Sn2SiSe3S (Cm), Cm order with 33% unlike pairs | HSE06 | E$_{rel}$ (reference: Cm ordering, 56% unlike pairs): -1.268 meV atom⁻¹